Formula; System; Theory; Remark; e33 [C/m²]; e31 [C/m²]; e15 [C/m²]; Clamped-film piezoelectric coefficient e31,f [C/m²]
wurtzite-structure Ga0.75Sc0.25N with 8.33% of its cation sites occupied by Al; stress-free, Ga32Sc12Al4N48 SQS supercell, one configuration, monodomain; PBEsol; not checked against measurements; 1.57; -0.54; -0.27; -1.27